According to rev-vdW-DF2, the band of the Si-H stretch of SiH bonded to Ge and two Si (one mode per cell) at the reacting site before the step SiH2Cl* → SiH* + HCl(g) (at two bonded surface atoms (Ge-SiH2Cl and Ge-H)) on otherwise H-covered Si(110) (1.3 nm² cell) has an average interatomic distance in the bonds that stretch of 1.505 Å. At the rev-vdW-DF2 level, the band of the Si-O stretch of OH bonded to Hf and Si (mixed with the motion of the slab's own bonds; one mode per cell) at the reacting site before the step O-HfCl3* + NH3 → O-HfCl2(NH2)* + HCl (earlier: HfCl4 binds at O-H and loses Cl as HCl) on SiO2(101) (α-cristobalite, 4.9 single silanols/nm²) (1.6 nm² cell) shows an average interatomic distance in the bonds that stretch of 1.688 Å.